{"compound": "CH3C(C)O(a) → CH3CO(a) + C(a) on the rhodium (111) surface", "method": "harmonic transition-state theory on rev-vdW-DF2", "remark": "this method missed its lab check on barriers", "log10 of the forward rate constant in s⁻¹ at 200 °C": 6.8, "log10 of the forward rate constant in s⁻¹ at 300 °C": 7.9, "log10 of the forward rate constant in s⁻¹ at 400 °C": 8.6, "common logarithm of the rate constant of the back reaction in s⁻¹ per site, at 300 °C and unit coverages": 6.1}
{"compound": "the reaction Ta((CH3)3CN)(N(CH3)2)3* → Ta((CH3)3CN)(N(CH3)2)2* + N(CH3)2* on Si-terminated TaSi2(10-12)", "method": "harmonic transition-state theory on optB88-vdW//rev-vdW-DF2", "remark": "the same calculation in rev-vdW-DF2 missed its lab check on barriers", "log10 of the forward rate constant in s⁻¹ at 200 °C": 6.8, "log10 of the forward rate constant in s⁻¹ at 300 °C": 7.8, "log10 of the forward rate constant in s⁻¹ at 400 °C": 8.6, "common logarithm of the rate constant of the back reaction in s⁻¹ per site, at 300 °C and unit coverages": -4.1, "log10 γ at 300 °C, γ = reaction probability per gas-surface collision": 0.0}
{"compound": "reaction Hdmap* → dmap* + H* on Al-terminated θ-CuAl2(001)", "system": "Hdmap: 1-dimethylamino-2-propanol, dmap: 1-dimethylamino-2-propoxide", "method": "harmonic transition-state theory on rev-vdW-DF2", "remark": "this method missed its lab check on barriers", "log10 of the forward rate constant in s⁻¹ at 200 °C": 12.0, "log10 of the forward rate constant in s⁻¹ at 300 °C": 12.1, "log10 of the forward rate constant in s⁻¹ at 400 °C": 12.3, "common logarithm of the rate constant of the back reaction in s⁻¹ per site, at 300 °C and unit coverages": -0.1, "log10 γ at 300 °C, γ = reaction probability per gas-surface collision": 0.0}
{"compound": "reaction Ru(chd)(CO)3* + O* → Ru(CO)3* + cyclo[CH(O)CH2CH2CHCHCH]* on Ru(10-15)", "system": "chd: 1,3-cyclohexadiene", "method": "harmonic transition-state theory on r2SCAN+rVV10//rev-vdW-DF2", "remark": "the same calculation in rev-vdW-DF2 missed its lab check on barriers; the barrier may be far too high, as the path may not begin at the reactant's lowest pose; only an estimate, as no saddle converged", "log10 of the forward reaction rate per site in s⁻¹ at unit coverages and 200 °C": -13.9, "log10 of the forward reaction rate per site in s⁻¹ at unit coverages and 300 °C": -8.7, "log10 of the forward reaction rate per site in s⁻¹ at unit coverages and 400 °C": -4.9, "common logarithm of the rate constant of the back reaction in s⁻¹ per site, at 300 °C and unit coverages": -13.3}
{"compound": "SiH2Br(ads) → SiH2(ads) + Br(ads) on Si-terminated Mo3Si(110)", "method": "harmonic transition-state theory on rev-vdW-DF2", "remark": "this method missed its lab check on barriers", "log10 of the forward rate constant in s⁻¹ at 200 °C": 12.1, "log10 of the forward rate constant in s⁻¹ at 300 °C": 12.1, "log10 of the forward rate constant in s⁻¹ at 400 °C": 12.2, "common logarithm of the rate constant of the back reaction in s⁻¹ per site, at 300 °C and unit coverages": 10.2}
{"compound": "CH3NCH(ads) → CH2NCH(ads) + H(ads) on Si-terminated NiSi2(111)", "method": "harmonic transition-state theory on RPBE//rev-vdW-DF2", "log10 of the forward rate constant in s⁻¹ at 200 °C": 1.0, "log10 of the forward rate constant in s⁻¹ at 300 °C": 3.0, "log10 of the forward rate constant in s⁻¹ at 400 °C": 4.3}
{"compound": "decomposition of surface-bound Co(NO) to Co* and NO* on Si-terminated CoSi2 (111)", "method": "harmonic transition-state theory on RPBE//rev-vdW-DF2", "remark": "an earlier saddle may be higher", "log10 of the forward rate constant in s⁻¹ at 200 °C": -7.1, "log10 of the forward rate constant in s⁻¹ at 300 °C": -3.8, "log10 of the forward rate constant in s⁻¹ at 400 °C": -1.5, "common logarithm of the rate constant of the back reaction in s⁻¹ per site, at 300 °C and unit coverages": 9.2}
{"compound": "dissociation step *CHCN → *CH + *CN on the (110) facet of Mo", "method": "harmonic transition-state theory on RPBE//rev-vdW-DF2", "log10 of the forward rate constant in s⁻¹ at 200 °C": 8.9, "log10 of the forward rate constant in s⁻¹ at 300 °C": 9.7, "log10 of the forward rate constant in s⁻¹ at 400 °C": 10.3, "common logarithm of the rate constant of the back reaction in s⁻¹ per site, at 300 °C and unit coverages": 0.7}
{"compound": "reaction Co(iPr-amd)2* → Co(CH3CH(CH2)NC(CH3)NCH(CH3)CH3)(iPr-amd)* + H* on Al/Co-terminated CoAl(110)", "system": "iPr-amd: N,N'-diisopropylacetamidinate", "method": "harmonic transition-state theory on optB88-vdW//rev-vdW-DF2", "remark": "the same calculation in rev-vdW-DF2 missed its lab check on barriers; the program warned about an electronic state", "log10 of the forward rate constant in s⁻¹ at 200 °C": 2.6, "log10 of the forward rate constant in s⁻¹ at 300 °C": 3.9, "log10 of the forward rate constant in s⁻¹ at 400 °C": 4.8}
{"compound": "step in which adsorbed ScCl3 and adsorbed AlH2 react to give adsorbed AlH2Cl and adsorbed ScCl2 on Al/Sc-terminated Al3Sc(111)", "method": "harmonic transition-state theory on RPBE//rev-vdW-DF2", "remark": "the saddle is only one stage's, and another may be higher; DFT didn't follow the whole path", "log10 of the forward reaction rate per site in s⁻¹ at unit coverages and 200 °C": 4.6, "log10 of the forward reaction rate per site in s⁻¹ at unit coverages and 300 °C": 6.2, "log10 of the forward reaction rate per site in s⁻¹ at unit coverages and 400 °C": 7.2, "common logarithm of the rate constant of the back reaction in s⁻¹ per site, at 300 °C and unit coverages": 13.1}
{"compound": "the reaction Ti(CH3CH(CH3)O)4* → Ti(CH3CH(CH3)O)3* + CH3CH(CH3)O* on Si-terminated C54-TiSi2(111) precovered with 17.6 Ti per nm²", "system": "1.82 nm² cell", "method": "harmonic transition-state theory on rev-vdW-DF2", "remark": "this method missed its lab check on clean surfaces' barriers; an adsorbed state may be short-lived; only an estimate, as no saddle converged; may be too fast, as any rise to the separated fragments isn't counted", "log10 of the forward rate constant in s⁻¹ at 200 °C": 9.7, "log10 of the forward rate constant in s⁻¹ at 300 °C": 10.2, "log10 of the forward rate constant in s⁻¹ at 400 °C": 10.5}
{"compound": "reaction C2H4* → 2 CH2* on Mo/N-terminated β-Mo2N(001)", "method": "harmonic transition-state theory on rev-vdW-DF2", "remark": "this method missed its lab check on barriers", "log10 of the forward rate constant in s⁻¹ at 200 °C": -2.8, "log10 of the forward rate constant in s⁻¹ at 300 °C": 0.0, "log10 of the forward rate constant in s⁻¹ at 400 °C": 2.1, "common logarithm of the rate constant of the back reaction in s⁻¹ per site, at 300 °C and unit coverages": -1.0, "log10 γ at 300 °C, γ = reaction probability per gas-surface collision": -3.0}
{"compound": "RuH2* + H* -> RuH* + H2* step on the Al-terminated RuAl(100) slab", "method": "harmonic transition-state theory on optB88-vdW//rev-vdW-DF2", "remark": "the same calculation in rev-vdW-DF2 missed its lab check on barriers; a stray imaginary mode, so a lower structure may lie near; a lower minimum lies just before the saddle; no saddle was found on the path", "log10 of the forward reaction rate per site in s⁻¹ at unit coverages and 200 °C": 4.0, "log10 of the forward reaction rate per site in s⁻¹ at unit coverages and 300 °C": 6.4, "log10 of the forward reaction rate per site in s⁻¹ at unit coverages and 400 °C": 8.1}
{"compound": "the reaction Al(CH3CH(CH2)CH3)3* + TiBr4* → Al(CH3CH(CH2)CH3)3Br* + TiBr3* on Al-terminated Al3Ti(110)", "method": "harmonic transition-state theory on rev-vdW-DF2", "remark": "this method missed its lab check on barriers; the program warned about an electronic state", "log10 of the forward reaction rate per site in s⁻¹ at unit coverages and 200 °C": 7.3, "log10 of the forward reaction rate per site in s⁻¹ at unit coverages and 300 °C": 8.4, "log10 of the forward reaction rate per site in s⁻¹ at unit coverages and 400 °C": 9.2, "common logarithm of the rate constant of the back reaction in s⁻¹ per site, at 300 °C and unit coverages": 8.8}
{"compound": "the reaction Ti(N(CH3)2)(NH3)* → Ti(N(CH3)2)* + NH3* on N/Ti-terminated TiN(100)", "method": "harmonic transition-state theory on rev-vdW-DF2", "remark": "this method missed its lab check on barriers", "log10 of the forward rate constant in s⁻¹ at 200 °C": 2.9, "log10 of the forward rate constant in s⁻¹ at 300 °C": 4.7, "log10 of the forward rate constant in s⁻¹ at 400 °C": 5.9, "common logarithm of the rate constant of the back reaction in s⁻¹ per site, at 300 °C and unit coverages": 8.4}
{"compound": "the reaction Si(CH3)3(OC(CF3)(CHC(CF3)(O)))* → hfac* + Si(CH3)3* on Cu(111)", "system": "hfac: hexafluoroacetylacetonate", "method": "harmonic transition-state theory on optB88-vdW//rev-vdW-DF2", "remark": "the same calculation in rev-vdW-DF2 missed its lab check on barriers", "log10 of the forward rate constant in s⁻¹ at 200 °C": -2.4, "log10 of the forward rate constant in s⁻¹ at 300 °C": 0.3, "log10 of the forward rate constant in s⁻¹ at 400 °C": 2.2, "common logarithm of the rate constant of the back reaction in s⁻¹ per site, at 300 °C and unit coverages": 3.3, "log10 γ at 300 °C, γ = reaction probability per gas-surface collision": -10.6}
{"compound": "dissociation of adsorbed IrF4 into adsorbed IrF3 and F on the Al/Ir-terminated IrAl(110) surface", "method": "harmonic transition-state theory on rev-vdW-DF2", "remark": "this method missed its lab check on barriers; the saddle has no imaginary mode on a rigid slab; further bonds break past the saddle", "log10 of the forward rate constant in s⁻¹ at 200 °C": 6.6, "log10 of the forward rate constant in s⁻¹ at 300 °C": 7.9, "log10 of the forward rate constant in s⁻¹ at 400 °C": 8.9, "common logarithm of the rate constant of the back reaction in s⁻¹ per site, at 300 °C and unit coverages": 4.6}
{"compound": "elementary step CHC(ads) → CH(ads) + C(ads) on tetragonal WSi2(112) with Si termination", "method": "harmonic transition-state theory on rev-vdW-DF2", "remark": "this method missed its lab check on barriers; a much lower path may exist", "log10 of the forward rate constant in s⁻¹ at 200 °C": -7.7, "log10 of the forward rate constant in s⁻¹ at 300 °C": -4.0, "log10 of the forward rate constant in s⁻¹ at 400 °C": -1.4}
{"compound": "dissociation of adsorbed SiHN(CH3)2 into adsorbed SiN(CH3)2 and H on the Co/Si-terminated CoSi(100) surface", "method": "harmonic transition-state theory on RPBE//rev-vdW-DF2", "log10 of the forward rate constant in s⁻¹ at 200 °C": 10.2, "log10 of the forward rate constant in s⁻¹ at 300 °C": 10.9, "log10 of the forward rate constant in s⁻¹ at 400 °C": 11.3}
{"compound": "reaction NiCp(NO)* → Ni(cyclo[CCHCHCHCH])(NO)* + H* on Ni-terminated δ-Ni2Si(100) (axes b < a < c)", "method": "harmonic transition-state theory on RPBE//rev-vdW-DF2", "log10 of the forward rate constant in s⁻¹ at 200 °C": 2.5, "log10 of the forward rate constant in s⁻¹ at 300 °C": 4.4, "log10 of the forward rate constant in s⁻¹ at 400 °C": 5.8, "common logarithm of the rate constant of the back reaction in s⁻¹ per site, at 300 °C and unit coverages": 9.7, "log10 γ at 300 °C, γ = reaction probability per gas-surface collision": -1.6}
{"compound": "SiCl3I(ads) → SiCl2I(ads) + Cl(ads) on Si-terminated NbSi2(10-12)", "method": "harmonic transition-state theory on RPBE//rev-vdW-DF2", "remark": "further bonds break past the saddle; the reactant is unbound in this method, so this means little", "log10 of the forward rate constant in s⁻¹ at 200 °C": 6.2, "log10 of the forward rate constant in s⁻¹ at 300 °C": 7.4, "log10 of the forward rate constant in s⁻¹ at 400 °C": 8.3}
{"compound": "reaction Ir(acac)* + O* → Ir* + CH3C(O)2CHC(CH3)O* on Ir(211)", "system": "acac: acetylacetonate", "method": "harmonic transition-state theory on optB88-vdW//rev-vdW-DF2", "remark": "the same calculation in rev-vdW-DF2 missed its lab check on barriers; the barrier may be too low, as DFT didn't follow the whole path; only an estimate, as no saddle converged", "log10 of the forward reaction rate per site in s⁻¹ at unit coverages and 200 °C": -2.8, "log10 of the forward reaction rate per site in s⁻¹ at unit coverages and 300 °C": 0.0, "log10 of the forward reaction rate per site in s⁻¹ at unit coverages and 400 °C": 2.0, "common logarithm of the rate constant of the back reaction in s⁻¹ per site, at 300 °C and unit coverages": 10.5}
{"compound": "formation of SiHOC(CH3)(CHC(CH3)(O))* and H* from SiH2OC(CH3)(CHC(CH3)(O))* on the PtSi(011) surface terminated by Si atoms (axes chosen so that b < a < c)", "method": "harmonic transition-state theory on r2SCAN+rVV10//rev-vdW-DF2", "remark": "the same calculation in rev-vdW-DF2 missed its lab check on barriers; an earlier saddle may be higher; no saddle was found on the path", "log10 of the forward rate constant in s⁻¹ at 200 °C": 13.0, "log10 of the forward rate constant in s⁻¹ at 300 °C": 13.1, "log10 of the forward rate constant in s⁻¹ at 400 °C": 13.1, "common logarithm of the rate constant of the back reaction in s⁻¹ per site, at 300 °C and unit coverages": 6.5}
{"compound": "IrSi(011) surface step from SiH4* + Cl* to SiH3* + HCl* (terminating layer Si, crystal axes b < a < c)", "method": "harmonic transition-state theory on r2SCAN+rVV10//rev-vdW-DF2", "remark": "the same calculation in rev-vdW-DF2 missed its lab check on barriers", "log10 of the forward reaction rate per site in s⁻¹ at unit coverages and 200 °C": -1.3, "log10 of the forward reaction rate per site in s⁻¹ at unit coverages and 300 °C": 1.0, "log10 of the forward reaction rate per site in s⁻¹ at unit coverages and 400 °C": 2.6, "common logarithm of the rate constant of the back reaction in s⁻¹ per site, at 300 °C and unit coverages": -0.3}
{"compound": "the reaction CNH2* → CNH* + H* on Al/Ni-terminated NiAl(110)", "method": "harmonic transition-state theory on r2SCAN+rVV10//rev-vdW-DF2", "remark": "the same calculation in rev-vdW-DF2 missed its lab check on barriers", "log10 of the forward rate constant in s⁻¹ at 200 °C": 1.0, "log10 of the forward rate constant in s⁻¹ at 300 °C": 3.0, "log10 of the forward rate constant in s⁻¹ at 400 °C": 4.4, "common logarithm of the rate constant of the back reaction in s⁻¹ per site, at 300 °C and unit coverages": -0.3}